Q: What does r2SCAN+D3(BJ)-ATM give for the point defect Sb$_{\mathrm{Cu}}$ in chalcopyrite AlCuS$_2$ (1 in every 10 substituted)?
A: The substitution energy E$_{sub}$ is 3.5 eV.

Q: What does LDA give for the Mo_{Mn} defect in Y2MnPt3Si4 (space group P-4m2) (site fraction 1/4) (remark: doubtful: it includes the strain energy of another functional's geometry)?
A: The substitution energy E$_{sub}$ is 0.9 eV.